With r²SCAN, we obtain for Ba2CaF8 in #12 (remark: has imaginary modes; without LO-TO splitting) a top zone-centre optical mode of 384 cm-1.

With r²SCAN, we obtain for CaInAlS4 in #63 (at 600 K) a phonon thermal conductivity along the a axis of 2.1 W/(m·K), a phonon thermal conductivity along b of 1.5 W/(m·K) and a κL,c of 3.0 W/(m·K).

With r²SCAN, we obtain for RbZnBP2O8 in #2 (at 300 K) a phonon frequency below which 50% of the heat is carried for a grain size of 100 nm of 51 cm-1 and a phonon frequency below which 90% of the heat is carried for a grain size of 100 nm of 511 cm-1.

With r²SCAN, we obtain for Zr2Ni2AlSb in I-42d (at 300 K) a phonon thermal conductivity along the a axis of 12 W/(m·K), a phonon thermal conductivity along b of 12 W/(m·K) and a κL,c of 11 W/(m·K).

With r²SCAN, we obtain for MgCdZn2O4 in #121 (at 300 K) a phonon thermal conductivity along the a axis of 15 W/(m·K), a phonon thermal conductivity along b of 15 W/(m·K) and a κL,c of 12 W/(m·K).

With HSE06 + SOC, we obtain for electron carriers in KMgCl3 in #127 a maximum S²σ/τ at 300 K of 2.6 ×10¹⁰ W/(m K² s), a maximum S²σ/τ at 600 K of 7.2 ×10¹⁰ W/(m K² s) and a maximum S²σ/τ at 900 K of 13 ×10¹⁰ W/(m K² s).

Calculations on As in #64 with r2SCAN + SOC (remark: The undoped crystal's own electrons and holes change the coefficient by 10 μV/K or more up to 10¹⁹ per cm³ at 300 K, up to 10¹⁹ at 600 K and up to 10²⁰ at 900 K, and the second set's often at heavier doping and lower temperature too. Those values, of which some even have their sign reversed, hang on the gap, and on giving electrons and holes the same relaxation time. r2SCAN usually makes a gap too narrow. HSE06 gives these bands a gap of 0.28 eV) yield an undoped conductivity σ along lattice vector c divided by scattering time τ at 300 K of 0.78 ×10¹⁸ per Ω m s, an undoped conductivity σ along lattice vector c divided by scattering time τ at 600 K of 2.3 ×10¹⁸ per Ω m s and an undoped conductivity σ along lattice vector c divided by scattering time τ at 900 K of 4.4 ×10¹⁸ per Ω m s.

Calculations on electron carriers in Ca3(BH4)3(BO3) in #36 with r2SCAN + SOC yield a Seebeck coefficient S at T = 600 K and doping concentration 1e+18 cm⁻³ of -582 μV K⁻¹, a Seebeck coefficient S at T = 600 K and doping concentration 1e+19 cm⁻³ of -385 μV K⁻¹, a Seebeck coefficient S at T = 600 K and doping concentration 1e+20 cm⁻³ of -198 μV K⁻¹ and a Seebeck coefficient S at T = 600 K and doping concentration 1e+21 cm⁻³ of -61 μV K⁻¹.

Calculations on CaSn2O3 in #62 (at 300 K) with r2SCAN+rVV10 yield a frequency below which phonons contribute 50% of κL of 37 cm-1 and a frequency below which phonons contribute 90% of κL of 131 cm-1.

With r²SCAN, we obtain for BaPdO3 in P63cm (at 600 K) a phonon frequency below which 50% of the heat is carried for a grain size of 100 nm of 204 cm-1 and a phonon frequency below which 90% of the heat is carried for a grain size of 100 nm of 370 cm-1.

Calculations on CdZnTe2 in #8 with r2SCAN+rVV10 yield an ω_max of 196 cm-1, a highest zone-center longitudinal optical phonon frequency of 196 cm-1, a mean vibrational frequency of 114 cm-1, a Debye temperature from the mean lattice vibrational frequency of 219 K, a maximum phonon gap of 0 cm-1 and a phonon zero-point energy EZP of 21.2 meV/atom.

With r²SCAN, we obtain for Zn4Se3S in #215 (remark: signs depend on the cell's orientation) a piezoelectric matrix element d14 (strain-charge form) of -0.6 pC/N.